Si(110), with one H on each top Si atom, etch step (*Si)(*SiH)2SiH + NH3(g) → (*Si)(*SiH)SiH(NH2) + *SiH2 (NH3 breaking the Si-Si chain bond), 1.25 nm² cell / rev-vdW-DF2//r2SCAN+rVV10 (remark: not checked against measurements) / energy of adsorption before reaction (negative = favourable): -0.16 eV / energy of the product state with respect to the non-interacting reactants: 0.63 eV
a single Mo adatom on Ru(0001) with Ta in a quarter of its top layer / RPBE (remark: the same calculation in r2SCAN+rVV10 missed its lab check on metal adatoms; the added element's arrangement is assumed) / adatom binding energy relative to the free atom (negative = bound): -5.223 eV
gaseous B(AsH3)⁻, triplet, in loosely held pieces, anion of: (arsine)boron / r2SCAN-D4//ωB97X-D3(BJ) (remark: the singlet is spin-contaminated, so the true gap is probably about twice this) / ΔE(triplet → singlet) excluding zero-point energy: 0.18 eV
O-site N in amorphous Ga-Zn mixed oxide ([Ga]:[Zn] = 1:5), averaged across sites / HSE06 (remark: a learned potential made the glass; not checked against measurements, and a related check on crystals missed; the RPA puts such levels lower in energy) / transition level (+/−) below E_c: 1.10 eV
OH-terminated amorphous Al2O3 (7.2 OH nm⁻²), reaction O-H* + Hf(NMe2)4 → O-Hf(NMe2)3* + HNMe2 (Hf(NMe2)4 = tetrakis(dimethylamido)hafnium) at a full inhibitor layer of acetic acid (bound by AcOH + OH* → C2H3O2* + H2O; 5.4 per nm²), 1.11 nm² surface unit cell, gas-phase pressure of 10 Pa / transition-state theory on HSE06-D3(BJ)//r2SCAN+rVV10 (remark: not checked against measurements; a surface atom is drawn up, over an unknown barrier; one patch of a glass that a learned potential made; the reference layer relaxed to a lower form; the slab has a lower form; with estimated vibrations) / log10 of the reverse rate constant in s⁻¹ at 250 °C: 7.7
4H-CSi in P63mc, no. 186, O at an interstitial site paired with O at an interstitial site (O_i–O_i), 4H polytype, charge -1, spin 1/2, about C1 symmetry, nucleus: Si with 4 C at 1.86 to 1.90 Å, 1.86 Å from the atom with the most spin / HSE06 (remark: this charge is never the stable one; the isotropic part lacks core polarization) / ²⁹Si Fermi contact term: 14.2 MHz / ²⁹Si anisotropic hyperfine parameter b (with A∥ = a + 2b): -2.06 MHz
low-density a-InGaZnO4 model with ρ = 5.24 g·cm⁻³, In atom (with a share of the trapped electrons; neighbours O at 2.20 and 2.57 Å; nearest metal In at 3.46 Å; 2.91 Å from the defect) at interstitial H (charge -1; as a hydroxyl; nearest metals Zn at 2.4 Å, Zn at 2.4 Å, Ga at 2.6 Å, In at 2.9 Å and In at 3.5 Å) / r2SCAN (remark: not checked against measurements; a learned potential made the glass; it may ionize in a larger cell; metals trap two of the electrons, and in HSE06 such forms are almost never as stable as charge +1; without the cell's charged background, about 0.2 eV higher per unit of positive charge; with the core hole its sign may differ) / initial-state contribution to the In 1s binding energy shift from the average over In atoms in the defect-free film: -0.16 eV / In 1s BE shift (initial state only, same atom, defective minus pristine): -0.29 eV
surface reaction CHCHCHCCHCHC(ads) + O(ads) → CCHCHCCHCHC(ads) + OH(ads) on Rh(211) / optB88-vdW//rev-vdW-DF2 (remark: not checked against measurements) / energy of reaction with all species adsorbed separately: -0.68 eV
amorphous In-Ga-Zn oxide (In:Ga:Zn = 1:3:2), Zn atom (neighbours O at 2.01, 2.04, 2.05, 2.19 and 2.33 Å; nearest metal Zn at 2.93 Å; 2.93 Å from the defect) at interstitial H (charge +1; as a hydroxyl; nearest metals Ga at 2.4 Å, Zn at 2.5 Å, Zn at 2.8 Å, Zn at 2.9 Å and Zn at 2.9 Å) / HSE06 on r2SCAN geometries (remark: such values missed their lab check; a learned potential made the glass) / ⁶⁷Zn C_Q: 26.5 MHz / quadrupolar asymmetry parameter η_Q: 0.64
amorphous phase of Si4O5N2, one He atom, in the ring of 7 Si, 3 N and 4 O forming one cell's limiting constriction, whose centre lies 2.21 Å from the nearest atom of the undistorted network, shortest contact 2.33 Å for He···O / r2SCAN+rVV10 (remark: not checked against measurements; a learned potential made the glass) / energy barrier for permeation from the gas phase to the highest saddle point on the most favourable path through the glass: 0.20 eV / E_TS − E_min for diffusion (TS: highest point of the easiest path through the glass, min: lowest-energy site): 0.23 eV / zero-point energy (ZPE) correction to the energy barrier for permeation: 0.04 eV
gas-phase dissociative electron attachment e⁻ + AlH2(OSiMe3) → AlH(OSiMe3) + H⁻ / ωB97M-V//ωB97X-D3(BJ) (remark: not checked against measurements) / thermochemical threshold E_th(0 K): 2.88 eV
NTi in Fm-3m, no. 225, biaxial tension, ε_xx = ε_yy, σ_zz = 0, z ⊥ (100) / RPBE (remark: not checked against measurements; in r2SCAN an instability sets in before the peak) / ideal biaxial tensile strength σ_id (first peak in true stress): 34.3 GPa / biaxial ε_eng at σ_peak: 16 %
first transition state in the aqueous cleavage of the Si-C bond of Si(OH)3-CH2SiH3 (a cluster model of SiC or SiCO) by acid hydrolysis with H3O⁺, 6 further explicit waters, etchant at 1 mol/L, direct path with no adduct; at this point: H transfer / B3LYP-D4/C-PCM / r(Si–C_leaving): 1.934 angstrom / imaginary frequency magnitude: 1190 cm⁻¹
neutral Sn atom interacting with a neutral Pt atom in vacuum, lowest of the calculated electronic states / scalar-relativistic r2SCAN / HOMO eigenvalue at an interatomic distance of 0.4 Å: -5.79 eV / HOMO eigenvalue at an interatomic distance of 0.45 Å: -5.91 eV / HOMO eigenvalue at an interatomic distance of 0.5 Å: -5.52 eV / HOMO eigenvalue at an interatomic distance of 0.6 Å: -2.12 eV / HOMO eigenvalue at an interatomic distance of 0.7 Å: -3.40 eV / HOMO eigenvalue at an interatomic distance of 0.8 Å: -4.37 eV
(0001)-oriented crystalline SiO2 (α-quartz) with 9.7 geminal surface hydroxyls per nm², C atom (bonded to 3 H and In; one of 3 alike) of intact adsorbed InMe3, surface concentration Γ = 0.70 nm⁻² / r2SCAN on r2SCAN+rVV10 geometries / net Bader charge of the carbon atom in the ground state: -0.39 e / Bader charge on C in the core-hole state, including the charge of the hole: -1.20 e / extra electrons in the adsorbate's Bader volumes with the core hole relative to the ground state (overestimate of charge transfer): 0.06 / spread of the C 1s initial-state shifts across like atoms (highest minus lowest): 0.26 eV
Al2Cu in I4/mcm, no. 140, Pd substituting for Cu (PdCu) / r2SCAN (remark: not checked against measurements) / E_f − E_f,min for Pd sites, Cu-rich limit bounded by zero native defect formation energy: 0.03 eV / E_f − E_f,min for Pd sites, Al-rich limit bounded by zero native defect formation energy: 0.00 eV / defect formation energy relative to the lowest-energy Pd site, with chemical potentials halfway between their extremes: 0.00 eV